| compound | symmetry | case | theory | remark | result |
|---|---|---|---|---|---|
| alpha-Si<sub>3</sub>N<sub>4</sub> | - | C<sub>N</sub> center, crystallographic site 2a located at 0, 0, 0.29 | r2SCAN with HSE06 band edges | - | (+1/0) thermodynamic transition level above the valence band edge 1.28 eV; (+1/0) thermodynamic transition level below the conduction band edge 4.85 eV; (0/-1) thermodynamic transition level above the valence band edge 2.72 eV; (0/-1) thermodynamic transition level below the conduction band edge 3.41 eV |
| MgCd<sub>2</sub>Se<sub>3</sub> (magnesium cadmium selenide) | Imm2, no. 44 | (100) slab, top layer MgCd<sub>2</sub>Se<sub>3</sub>, then MgCd<sub>2</sub>Se<sub>3</sub>, from the bulk band edges | HSE06 hybrid DFT | - | conduction band minimum below the vacuum level 4.32 eV |
| Ba<sub>2</sub>AgSi<sub>3</sub> (barium silver silicide) | Fddd, no. 70 | Sb<sub>Si</sub> center, 16f site at (0.12, 0.47, 0.12), most favorable growth conditions for the defect | r2SCAN with HSE06 band edges | - | formation energy E<sub>f</sub> of the defect with charge +1 for a Fermi level at the top of the valence band 0.62 eV; formation energy E<sub>f</sub> of the defect with charge 0 for a Fermi level at the top of the valence band 0.77 eV |
| Sr-Cu-Ga compound SrCu<sub>2</sub>Ga<sub>5</sub> | Immm, no. 71 | (011) slab, top layer Sr, then Ga | r2SCAN meta-GGA | - | work function 2.27 eV |
| Ba<sub>3</sub>Lu<sub>2</sub>O<sub>6</sub> (barium lutetium oxide) | I4/mmm, no. 139 | (101) slab, top layer LuO, then O, from the bulk band edges | r2SCAN meta-GGA | - | ionization potential 4.08 eV |
| ullmannite-type BiIrSe | - | V<sub>Bi</sub> center, at the chemical potential limit most favorable to the defect | r2SCAN with HSE06 band edges | - | midgap formation energy 3.61 eV |
| Ho2Ni2In | Cmmm | (110) surface, ending in Ho over Ni | r2SCAN meta-GGA | - | Δz of surface Ho (positive away from the slab center) -0.12 Å |
| Fe<sub>2.25</sub>Cu<sub>0.75</sub>Sn | P6<sub>3</sub>/mmc, no. 194 | randomly substituted solid solution | r2SCAN meta-GGA | - | alloy formation energy relative to the end members 50.0 meV atom⁻¹; mixing enthalpy interaction parameter 0.356 eV per shared site; net spin magnetic moment per atom 1.52 μB per atom; crystal density 8.53 g/cm³; departure of the cell volume from Vegard's law (positive if larger) 0.6 % |
| Pb<sub>x</sub>Cd<sub>1−x</sub>Te (x = 0.857) | Fm-3m, no. 225 | randomly substituted solid solution | r2SCAN+rVV10 | - | enthalpy of formation -0.47 eV per atom |
| LiCa<sub>7</sub>Ge<sub>3</sub>H<sub>3</sub> | Pnma, no. 62 | N<sub>Ge</sub> center, Wyckoff site 4c, atomic coordinates 0.39, 0.25, 0.42 | r2SCAN with HSE06 band edges | - | unpaired-electron count n<sub>unp</sub> at a net charge of +1 0.00; unpaired-electron count n<sub>unp</sub> at a net charge of 0 1 |
| NdRhSi<sub>2</sub> (neodymium rhodium silicide) | Cmcm, no. 63 | (001) slab, top layer NdRhSi<sub>2</sub>, then NdRhSi<sub>2</sub> | r2SCAN meta-GGA | - | surface energy σ 1.35 J/m² |
| monoclinic HfO<sub>2</sub> | - | interstitial Sn (Sn<sub>i</sub>) diffusion, neutral | HSE06 hybrid DFT | this method missed its lab check | ΔE<sub>m</sub> ([1 0 1] direction) 2.12 eV |
| Cu2HgSiSe4 | I-42m | (001) surface, ending in half a plane of Cu over 2 Se, from the bulk band edges | HSE06 hybrid DFT | - | conduction band minimum below the vacuum level 4.32 eV |
| zinc-blende CdTe | F-43m | Co on Cd's site, in the growth that favours it most | r2SCAN+rVV10 with HSE06 band edges | - | formation energy E<sub>f</sub> of the defect with charge 0 for a Fermi level at the top of the valence band 0.49 eV; formation energy E<sub>f</sub> of the defect with charge -1 for a Fermi level at the top of the valence band 1.92 eV |
| Sr<sub>3</sub>V<sub>2</sub>H<sub>2</sub>O<sub>5</sub>(103) | Immm, no. 71 | top layer a half-occupied layer of O, then Sr | r2SCAN meta-GGA | - | Δz of surface O (positive away from the slab center) -0.29 Å |
| Li<sub>2</sub>SrGeS<sub>4</sub> | I-42m, no. 121 | H<sub>i</sub> center | HSE06 hybrid DFT | - | (+1/-1) thermodynamic transition level above the valence band edge 2.20 eV; (+1/-1) thermodynamic transition level below the conduction band edge 1.04 eV |